Computed values

At the BEEF-vdW, on RPBE's structures level, shandite Rh3Tl2S2(0001) surface shows a H adsorption energy (BEEF-vdW) of -0.30 eV, a S adsorption energy (BEEF-vdW) of -1.47 eV and a ΔE_H* − ΔE_S* from BEEF-vdW of 1.18 eV. At the BEEF-vdW, on RPBE's structures level, Ni5RhIn3Sn3(1 0 0) surface (Pmm2) shows a H adsorption energy (BEEF-vdW) of -0.51 eV, a S adsorption energy (BEEF-vdW) of -1.40 eV and a ΔE_H* − ΔE_S* from BEEF-vdW of 0.89 eV. According to BEEF-vdW, on RPBE's structures, the (110) surface of Cu3AsS4 (P-43m) has a H adsorption energy (BEEF-vdW) of -0.46 eV, a BEEF-vdW adsorption energy of CO of -0.53 eV and a hydrogen adsorption energy minus CO adsorption energy calculated with the BEEF-vdW functional of 0.07 eV. At the BEEF-vdW, on RPBE's structures level, ZrTiC(1 0 0) surface (C2/m) shows a H adsorption energy (BEEF-vdW) of -1.30 eV. At the BEEF-vdW, on RPBE's structures level, Zr3GaC(0 1 0) surface (Cmcm) shows a H adsorption energy (BEEF-vdW) of -0.63 eV. At the BEEF-vdW, on RPBE's structures level, the (111) surface of NbSi (Cmcm) shows a H adsorption energy (BEEF-vdW) of 0.11 eV, a N adsorption energy (BEEF-vdW) of -0.57 eV and a ΔE_H* − ΔE_N* from BEEF-vdW of 0.68 eV. According to BEEF-vdW, on RPBE's structures, Ni7PtSi8(-1 1 1) surface (P-1) has a H adsorption energy (BEEF-vdW) of -0.43 eV, a S adsorption energy (BEEF-vdW) of -1.53 eV and a ΔE_H* − ΔE_S* from BEEF-vdW of 1.10 eV. At the BEEF-vdW, on RPBE's structures level, NiSi3(1 0 0) surface (P21/m) shows a H adsorption energy (BEEF-vdW) of -0.05 eV. At the BEEF-vdW, on RPBE's structures level, Ti3N2(01-12) surface (R-3c) shows a H adsorption energy (BEEF-vdW) of -0.98 eV. At the BEEF-vdW, on RPBE's structures level, gamma-TiCu(0 0 1) surface (P4/nmm) shows a H adsorption energy (BEEF-vdW) of -0.24 eV, a S adsorption energy (BEEF-vdW) of -2.10 eV and a ΔE_H* − ΔE_S* from BEEF-vdW of 1.85 eV. According to BEEF-vdW, on RPBE's structures, SrIrGa3(1 1 0) surface (Cmcm) has a H adsorption energy (BEEF-vdW) of -0.05 eV, a S adsorption energy (BEEF-vdW) of -1.611 eV and a ΔE_H* − ΔE_S* from BEEF-vdW of 1.56 eV. According to BEEF-vdW, on RPBE's structures, Mn3Fe(1 1 0) surface (Pmmm) (remark: relaxed again into space group P4/mmm) has a H adsorption energy (BEEF-vdW) of -0.44 eV, a N adsorption energy (BEEF-vdW) of -1.10 eV and a ΔE_H* − ΔE_N* from BEEF-vdW of 0.66 eV. According to BEEF-vdW, on RPBE's structures, B20 nickel monosilicide(2 0 1) surface (P213) has a H adsorption energy (BEEF-vdW) of -0.03 eV, a BEEF-vdW adsorption energy of CO of -0.81 eV and a hydrogen adsorption energy minus CO adsorption energy calculated with the BEEF-vdW functional of 0.78 eV. According to BEEF-vdW, on RPBE's structures, Zr3ON(1 3 1) surface (C2/m) (slab: large) has a H adsorption energy (BEEF-vdW) of -0.60 eV. At the BEEF-vdW, on RPBE's structures level, HfTiCN(10-14) surface (R3m) shows a H adsorption energy (BEEF-vdW) of 0.10 eV, a BEEF-vdW adsorption energy of OH of -1.12 eV and a hydrogen adsorption energy minus OH adsorption energy calculated with the BEEF-vdW functional of 1.22 eV. At the BEEF-vdW, on RPBE's structures level, the (0 0 1) face of tungsten hemiboride (W2B) (I4/mcm) shows a H adsorption energy (BEEF-vdW) of -0.71 eV. At the BEEF-vdW, on RPBE's structures level, V4C(1 0 1) surface (I41/amd) shows a H adsorption energy (BEEF-vdW) of -1.15 eV. According to BEEF-vdW, on RPBE's structures, Sr4Pd3Ge(0 0 1) surface (Pmm2) has a H adsorption energy (BEEF-vdW) of -0.32 eV, a BEEF-vdW adsorption energy of CO of -1.30 eV and a hydrogen adsorption energy minus CO adsorption energy calculated with the BEEF-vdW functional of 0.98 eV.